First-principles data

r2SCAN predicts that a (11-20)-oriented surface of Sc2GeTe (R3m) (5.9 Å thick) (remark: doubtful: it includes the strain energy of another functional's geometry) has a surface energy γ of 1.2 J m-2. WC predicts that the (010) surface of Sc5HfZn6 (Cmmm) (7.0 Å film) (remark: doubtful: it includes the strain energy of another functional's geometry) has a surface energy γ of 1.7 J m-2.